Relaxed structures from a DFT study of Si on As's site at the Al core of the 90° Shockley partial in AlAs (F-43m)

They can include metastable forms and reference structures, such as a clean host or a free molecule. Learned potentials proposed many of the starting structures, and made any amorphous part.

The defect in the dipole's cell (Al288As287Si, charge +3), relaxed in r2SCAN:
576
Lattice="19.6482 -19.728 0.0167 22.0094 19.728 -0.0284 0 0 16.0645" pbc="T T T"
Al 24.943 -12.719 0.007
As 10.992 -10.289 0.012
As 17.98 -10.27 0.007
As 24.91 -10.27 0.006
Al 20.302 -9.451 0.007
Al 27.21 -9.446 0.008
As 20.334 -6.988 0.015
As 27.227 -6.996 0.012
Al 22.655 -6.165 0.012
Al 29.535 -6.202 0.03
Al 15.7 -6.145 0.014
As 15.809 -3.676 0.028
As 22.777 -3.701 0.014
As 29.6 -3.739 0.023
Al 18.179 -2.87 0.025
Al 25.101 -2.866 0.003
Al 20.828 0.421 0.013
As 35.489 2.83 0
As 21.173 2.867 0.014
As 14.419 3.03 0.019
Al 23.511 3.705 0.004
Al 16.708 3.777 0.024
As 30.653 6.102 0.034
As 16.761 6.214 0.023
As 23.628 6.163 0.005
Al 12.176 7.04 -0.004
Al 19.062 7.012 0.011
Al 25.961 6.973 0.005
Al 32.993 6.95 -0.005
As 25.997 9.438 -0.004
As 12.161 9.465 -0.001
As 19.072 9.461 0.011
Al 14.469 10.247 0.038
Al 28.325 10.25 0.004
Al 21.373 10.283 -0.003
As 21.327 12.744 -0.013
As 28.298 12.721 -0.02
Al 16.728 13.496 -0.001
Al 23.634 13.559 -0.023
As 18.471 -0.417 0.05
Al 30.636 3.621 0.096
As 14.434 12.687 0.08
Al 31.92 -3.011 0.232
Al 13.934 0.648 0.301
As 32.48 -0.605 0.74
Al 11.611 0.694 1.448
As 34.785 -0.612 1.738
As 12.209 -3.565 1.943
As 28.837 -0.474 1.946
Al 24.338 0.423 1.945
Al 39.354 0.435 1.942
As 11.011 3.034 1.924
As 22.044 19.309 1.938
As 17.004 -16.843 1.996
Al 19.316 -16.015 1.996
As 19.189 -13.559 2.004
As 26.1 -13.557 2.002
Al 14.482 -12.768 2.011
Al 21.496 -12.737 2.004
As 14.475 -10.283 2.011
As 21.457 -10.28 2.01
As 28.344 -10.26 2.015
Al 23.763 -9.454 2.013
Al 30.657 -9.496 2.022
Al 9.827 -9.44 2.021
Al 16.81 -9.449 2.016
As 30.643 -7.069 2.024
As 16.845 -6.975 2.029
As 23.787 -6.998 2.016
As 9.837 -6.947 2.006
Al 19.185 -6.163 2.024
Al 26.092 -6.18 2.015
Al 12.173 -6.072 1.98
As 5.017 -3.707 1.995
As 19.306 -3.697 2.037
As 26.186 -3.72 2.01
Al 35.152 -3.042 2.015
Al 7.338 -2.879 2.002
Al 21.651 -2.867 2.019
Al 28.493 -2.93 2.022
Al 14.647 -2.834 2.027
As 7.039 -0.411 2.023
As 21.973 -0.415 2.005
Al 4.657 0.422 1.998
As 4.282 2.866 1.979
As 17.743 2.867 2.038
As 24.68 2.869 2.001
Al 34.206 3.577 2.012
Al 6.554 3.723 1.978
Al 20.059 3.702 2.028
Al 27.052 3.669 2.005
Al 13.27 3.891 1.977
As 27.135 6.136 2.008
As 34.155 6.072 1.994
As 20.171 6.159 2.021
As 13.316 6.303 2.018
Al 29.483 6.938 2.045
Al 8.726 7.037 1.989
Al 15.632 7.03 2.027
Al 22.484 6.991 2.014
As 29.511 9.424 2.013
As 15.625 9.464 2.041
As 22.517 9.453 2.007
Al 17.924 10.273 2.021
Al 24.835 10.269 2.002
As 17.877 12.723 2.017
As 24.802 12.736 1.988
Al 20.168 13.555 1.998
Al 27.121 13.551 1.987
As 20.051 16.014 1.977
Al 22.339 16.849 1.965
Al 32.935 -6.291 2.13
Al 17.422 0.417 2.103
As 15.082 -0.408 2.184
As 31.769 2.777 2.152
As 32.89 -3.857 2.27
Al 31.072 0.411 2.475
Si 11.014 -0.31 3.688
As 38.138 -0.419 3.891
Al 27.681 0.412 3.901
Al 35.751 0.419 3.871
Al 8.347 0.498 3.928
As 20.477 -16.853 4.001
Al 22.773 -16.022 3.999
As 15.687 -13.566 4.013
As 22.649 -13.571 4.009
Al 18.013 -12.739 4.01
Al 24.942 -12.743 4.008
As 10.991 -10.298 4.025
As 17.981 -10.276 4.018
As 24.894 -10.296 4.018
Al 20.303 -9.457 4.018
Al 27.188 -9.476 4.02
Al 13.312 -9.42 4.013
As 20.336 -6.995 4.025
As 27.182 -7.043 4.025
As 13.33 -6.924 4.002
Al 29.497 -6.327 4.032
Al 22.655 -6.169 4.023
Al 8.644 -6.121 4.012
Al 15.686 -6.131 4.038
As 29.485 -3.912 4.013
As 36.291 -3.762 4.044
As 22.772 -3.709 4.023
As 8.622 -3.632 3.995
Al 3.803 -2.895 3.998
Al 18.159 -2.861 4.045
Al 25.091 -2.881 4.015
Al 10.993 -2.764 3.963
As 3.494 -0.437 3.962
As 25.372 -0.425 3.987
Al 1.159 0.424 3.965
Al 20.869 0.419 4.045
As 28.206 2.831 4.035
As 7.716 2.893 3.973
As 14.281 2.931 3.991
As 21.191 2.867 4.028
As 35.469 2.859 3.998
Al 16.619 3.709 4.029
Al 23.527 3.7 4.013
Al 37.812 3.701 3.971
Al 9.938 3.831 3.956
As 16.719 6.164 4.036
As 23.639 6.162 4.016
As 9.889 6.258 3.992
Al 32.992 6.94 4.01
Al 19.031 6.98 4.026
Al 25.969 6.978 4.014
Al 12.18 7.066 4.027
As 19.058 9.436 4.024
As 26.008 9.447 4.008
As 12.158 9.49 4.03
Al 21.361 10.268 4.016
Al 28.337 10.269 4.013
As 21.32 12.729 4.005
As 28.327 12.75 3.993
Al 16.73 13.512 4.033
Al 23.625 13.549 3.995
As 23.509 16.01 3.975
Al 18.89 16.855 3.974
As 15.772 -3.657 4.062
As 18.505 -0.413 4.112
Al 13.777 0.516 4.072
Al 30.62 3.615 4.148
As 30.647 6.095 4.077
Al 14.478 10.236 4.057
As 14.453 12.665 4.097
Al 31.696 -3.036 4.273
As 31.175 -0.621 4.806
As 28.861 -0.619 5.782
As 34.814 -0.477 5.912
As 7.023 -0.4 5.858
Al 4.653 0.423 5.923
Al 39.313 0.424 5.91
Al 11.012 0.661 5.875
As 22.022 19.311 5.924
As 16.981 -16.85 6.008
Al 19.3 -16.022 6.005
As 19.178 -13.565 6.02
As 26.101 -13.555 6.01
Al 14.518 -12.727 6.023
Al 21.488 -12.743 6.017
As 14.491 -10.254 6.019
As 21.448 -10.286 6.028
As 28.345 -10.252 6.028
Al 23.755 -9.464 6.025
Al 9.826 -9.446 6.034
Al 16.824 -9.443 6.026
As 9.831 -6.954 6.021
As 16.859 -6.977 6.031
As 23.772 -7.011 6.034
Al 19.195 -6.164 6.034
Al 26.078 -6.211 6.036
Al 12.166 -6.084 6.017
As 26.147 -3.761 6.032
As 5.019 -3.708 6.003
As 19.317 -3.704 6.038
As 12.191 -3.583 5.998
Al 28.457 -3.037 6.011
Al 7.337 -2.865 5.98
Al 21.66 -2.872 6.034
Al 35.129 -2.938 6.033
As 21.987 -0.422 6.045
Al 24.319 0.434 6.015
As 4.285 2.867 5.978
As 17.722 2.872 6.037
As 24.664 2.878 6.028
As 11.027 3.056 6.015
Al 6.556 3.724 5.972
Al 20.052 3.696 6.028
Al 27.023 3.691 6.022
Al 34.285 3.69 6.042
Al 13.33 3.834 6.036
As 20.168 6.157 6.032
As 27.126 6.153 6.028
As 34.204 6.152 6.017
As 13.313 6.257 6.031
Al 8.725 7.044 5.993
Al 15.625 7.016 6.05
Al 22.485 6.985 6.023
As 22.519 9.448 6.022
As 29.505 9.437 6.028
Al 17.924 10.257 6.033
Al 24.837 10.265 6.016
As 17.884 12.703 6.029
As 24.804 12.733 6.003
Al 27.123 13.549 5.997
Al 20.167 13.557 6.01
As 20.047 16.019 5.986
Al 22.334 16.852 5.977
Al 30.653 -9.473 6.056
As 30.642 -7.043 6.061
Al 32.946 -6.282 6.116
Al 14.595 -2.796 6.066
Al 17.277 0.44 6.075
Al 29.471 6.959 6.062
As 15.622 9.452 6.064
As 32.909 -3.846 6.199
As 14.81 -0.319 6.167
As 31.95 2.832 6.17
Al 32.597 0.455 6.483
As 3.518 -0.426 7.939
As 10.246 -0.449 7.882
Al 27.921 0.417 7.919
Al 35.973 0.398 7.873
Al 7.966 0.452 7.925
As 20.474 -16.856 8.007
Al 22.768 -16.023 7.997
As 15.689 -13.559 8.033
As 22.654 -13.568 8.02
Al 18.014 -12.734 8.031
Al 24.943 -12.72 8.008
As 10.992 -10.288 8.046
As 17.979 -10.27 8.038
As 24.91 -10.27 8.03
Al 20.301 -9.451 8.036
Al 13.319 -9.433 8.031
Al 27.21 -9.446 8.038
As 20.334 -6.988 8.046
As 27.227 -6.996 8.046
As 13.348 -6.947 8.013
Al 8.612 -6.174 8.027
Al 22.655 -6.164 8.042
Al 15.7 -6.145 8.035
As 36.284 -3.786 8.022
As 8.533 -3.704 8.009
As 15.808 -3.675 8.028
As 22.777 -3.7 8.044
Al 3.817 -2.888 8.007
Al 10.865 -2.867 7.966
Al 18.178 -2.868 8.043
Al 25.101 -2.865 8.033
As 18.475 -0.416 8.041
As 25.53 -0.419 7.963
As 38.283 -0.431 7.952
Al 1.148 0.419 7.962
Al 20.832 0.422 8.026
As 35.489 2.83 8.032
As 7.668 2.896 7.989
As 21.174 2.869 8.04
As 28.237 2.853 8.007
Al 23.513 3.706 8.033
Al 37.814 3.707 8.002
Al 9.889 3.857 8.011
As 23.629 6.164 8.036
As 9.866 6.273 8.005
Al 12.177 7.041 8.037
Al 19.065 7.015 8.045
Al 25.962 6.973 8.036
Al 32.992 6.951 8.029
As 25.997 9.439 8.028
As 12.162 9.465 8.037
As 19.073 9.464 8.045
Al 21.375 10.284 8.03
Al 28.326 10.251 8.035
As 21.328 12.745 8.02
As 28.299 12.723 8.012
Al 16.728 13.496 8.031
Al 23.634 13.559 8.01
As 23.519 16.023 7.989
Al 18.892 16.833 7.998
Al 29.535 -6.202 8.063
As 29.6 -3.738 8.056
As 14.428 3.038 8.051
Al 30.635 3.621 8.129
Al 16.713 3.783 8.058
As 30.653 6.102 8.067
As 16.765 6.219 8.058
Al 14.47 10.247 8.072
As 14.435 12.687 8.114
Al 31.92 -3.011 8.265
Al 13.967 0.652 8.336
As 32.48 -0.605 8.774
Al 11.664 0.706 9.487
As 34.786 -0.612 9.771
As 12.244 -3.575 9.945
As 17.003 -16.843 10.025
Al 19.314 -16.014 10.02
As 19.188 -13.559 10.033
As 26.083 -13.529 10.022
Al 14.484 -12.767 10.043
Al 21.495 -12.736 10.028
As 14.477 -10.282 10.041
As 21.456 -10.279 10.04
As 28.342 -10.26 10.048
Al 23.761 -9.454 10.039
Al 16.811 -9.447 10.046
As 23.786 -6.998 10.047
As 9.842 -6.938 10.036
Al 26.091 -6.178 10.047
Al 12.184 -6.082 10.006
As 5.014 -3.713 10.03
As 26.184 -3.719 10.042
Al 35.151 -3.042 10.047
Al 7.341 -2.908 10.036
Al 21.651 -2.865 10.047
Al 14.688 -2.84 10.044
As 28.834 -0.472 9.979
As 6.937 -0.444 9.951
As 21.97 -0.412 10.028
Al 4.56 0.418 9.977
Al 24.336 0.424 9.974
Al 39.356 0.434 9.969
As 4.25 2.867 10.002
As 24.68 2.871 10.031
As 11.014 3.014 9.971
Al 34.207 3.577 10.045
Al 27.053 3.671 10.036
Al 6.501 3.764 9.956
Al 13.284 3.868 10.024
As 27.137 6.139 10.04
As 34.157 6.072 10.027
Al 8.72 7.038 10.016
Al 22.489 6.994 10.047
As 29.513 9.429 10.045
As 22.52 9.455 10.04
Al 24.837 10.27 10.035
As 17.876 12.721 10.049
As 24.803 12.735 10.022
Al 27.122 13.547 10.02
Al 20.166 13.554 10.03
As 20.049 16.014 10.009
Al 22.336 16.849 9.995
As 22.049 19.31 9.956
Al 30.655 -9.496 10.057
Al 9.829 -9.435 10.055
As 30.642 -7.069 10.058
As 16.844 -6.971 10.055
Al 19.185 -6.16 10.053
As 19.304 -3.693 10.06
Al 28.491 -2.929 10.054
Al 17.486 0.419 10.11
As 17.761 2.872 10.066
Al 20.071 3.706 10.059
As 20.178 6.163 10.053
As 13.315 6.285 10.057
Al 29.485 6.942 10.077
Al 15.63 7.025 10.064
As 15.623 9.46 10.075
Al 17.923 10.271 10.054
Al 32.935 -6.291 10.163
As 15.184 -0.428 10.162
As 31.769 2.777 10.185
As 32.89 -3.858 10.303
Al 31.07 0.411 10.508
As 11.537 -0.342 11.805
As 38.145 -0.418 11.923
Al 27.678 0.413 11.934
Al 35.756 0.419 11.904
As 20.463 -16.854 12.032
Al 22.75 -16.015 12.029
As 15.689 -13.565 12.045
As 22.639 -13.566 12.041
Al 18.015 -12.738 12.042
Al 24.927 -12.733 12.039
As 24.889 -10.289 12.05
Al 13.316 -9.421 12.045
As 13.337 -6.926 12.034
Al 8.673 -6.085 12.044
As 29.483 -3.91 12.046
As 8.69 -3.56 12.025
Al 3.796 -2.901 12.03
Al 25.087 -2.879 12.047
Al 11.129 -2.8 11.998
As 3.474 -0.438 11.992
As 25.366 -0.423 12.02
Al 1.139 0.422 11.996
Al 7.585 0.638 11.97
As 14.314 2.891 12.023
As 35.472 2.859 12.03
As 7.638 3.02 12.006
Al 23.533 3.704 12.046
Al 37.815 3.701 12.003
Al 9.941 3.812 11.982
As 9.87 6.241 12.022
As 23.645 6.167 12.049
Al 32.993 6.941 12.042
Al 25.976 6.985 12.046
As 26.018 9.458 12.04
Al 21.361 10.268 12.048
Al 28.349 10.284 12.046
As 21.319 12.728 12.037
As 28.349 12.774 12.025
Al 23.624 13.546 12.027
As 23.503 16.008 12.007
Al 18.889 16.855 12.007
As 10.994 -10.295 12.057
As 17.981 -10.274 12.05
Al 20.303 -9.455 12.05
Al 27.184 -9.473 12.051
As 20.334 -6.993 12.057
As 27.18 -7.041 12.057
Al 29.495 -6.325 12.064
Al 22.653 -6.169 12.055
Al 15.694 -6.133 12.07
As 36.29 -3.763 12.076
As 15.787 -3.659 12.094
As 22.767 -3.707 12.055
Al 18.173 -2.858 12.076
As 18.528 -0.411 12.144
Al 13.991 0.436 12.11
Al 20.884 0.42 12.078
As 28.205 2.833 12.067
As 21.2 2.87 12.061
Al 16.634 3.704 12.062
As 30.648 6.097 12.109
As 16.725 6.159 12.068
Al 19.035 6.98 12.059
Al 12.17 7.052 12.058
As 19.058 9.435 12.056
As 12.152 9.478 12.062
Al 14.473 10.229 12.089
As 14.451 12.66 12.129
Al 16.728 13.51 12.065
Al 30.62 3.616 12.18
Al 31.695 -3.036 12.305
As 31.173 -0.62 12.839
As 28.859 -0.618 13.814
As 34.815 -0.477 13.944
Al 39.317 0.424 13.947
Al 10.986 0.676 13.89
As 16.981 -16.85 14.043
Al 19.299 -16.021 14.045
As 5.016 -3.715 14.032
Al 28.455 -3.037 14.043
Al 7.342 -2.902 14.01
As 6.914 -0.437 13.997
Al 4.55 0.424 14.003
As 4.249 2.873 14.018
As 11.022 3.053 14.034
As 34.205 6.152 14.048
Al 8.718 7.047 14.026
Al 24.838 10.265 14.048
As 24.804 12.732 14.034
Al 27.123 13.544 14.029
Al 20.165 13.556 14.042
As 20.045 16.019 14.018
Al 22.332 16.852 14.012
As 22.028 19.312 13.97
As 19.178 -13.564 14.054
As 26.082 -13.524 14.053
Al 14.52 -12.727 14.056
Al 21.487 -12.742 14.056
As 14.492 -10.253 14.053
As 21.447 -10.286 14.062
As 28.341 -10.25 14.058
Al 23.754 -9.465 14.063
Al 30.651 -9.473 14.085
Al 9.828 -9.442 14.064
Al 16.826 -9.441 14.061
As 16.858 -6.974 14.069
As 23.77 -7.011 14.067
As 30.641 -7.043 14.092
As 9.838 -6.945 14.054
Al 32.945 -6.283 14.148
Al 19.196 -6.162 14.069
Al 26.077 -6.21 14.069
Al 12.18 -6.097 14.057
As 26.145 -3.76 14.064
As 19.316 -3.7 14.078
As 12.232 -3.594 14.061
Al 21.659 -2.87 14.07
Al 35.129 -2.938 14.065
Al 14.64 -2.802 14.114
As 21.983 -0.419 14.089
Al 17.323 0.433 14.13
Al 24.317 0.435 14.053
As 17.735 2.87 14.074
As 24.665 2.879 14.063
Al 20.06 3.697 14.063
Al 27.023 3.693 14.055
Al 34.287 3.69 14.074
Al 6.499 3.768 14.055
Al 13.346 3.811 14.052
As 13.31 6.238 14.056
As 20.172 6.157 14.065
As 27.128 6.155 14.061
Al 15.623 7.009 14.078
Al 22.488 6.986 14.056
Al 29.472 6.962 14.094
As 15.619 9.446 14.095
As 22.52 9.449 14.054
As 29.508 9.441 14.06
Al 17.922 10.253 14.065
As 17.882 12.7 14.061
As 32.909 -3.846 14.23
As 14.899 -0.336 14.245
As 31.951 2.833 14.201
Al 32.598 0.456 14.513
As 10.221 -0.463 15.843
Al 35.973 0.398 15.906
As 20.473 -16.856 16.05
As 8.532 -3.709 16.044
Al 3.817 -2.889 16.047
Al 10.866 -2.876 16.006
As 3.52 -0.425 16.046
As 25.531 -0.42 15.997
As 38.283 -0.431 15.987
Al 1.149 0.419 16.021
Al 27.921 0.417 15.952
Al 7.959 0.455 16.015
As 7.664 2.898 16.016
As 28.237 2.853 16.039
Al 37.815 3.707 16.037
Al 9.882 3.863 16.039
As 9.863 6.278 16.03
As 23.519 16.023 16.019
Al 18.892 16.833 16.032
Al 22.767 -16.022 16.059
As 15.69 -13.559 16.066
As 22.654 -13.567 16.061
Al 18.014 -12.734 16.067
Al 13.32 -9.434 16.066
As 13.349 -6.949 16.058
Al 8.612 -6.178 16.063
As 36.284 -3.786 16.054
